{"compound": "initially clean Si(100)-p(2×2) (asymmetric dimers) with 3.4 HCl/nm² added", "system": "recoil ejection of SiCl from the surface, kick along the outward normal to the group SiCl as a whole, which has 3 Si-Si bonds to the surface and whose Si lies 1.95 Å below the highest atom, 1.18 nm² cell at 0 K", "method": "r2SCAN", "remark": "this method missed its lab check on differences between elements' cohesive energies", "frozen-geometry removal energy E_rem of neutral SiCl [eV]": 6.29}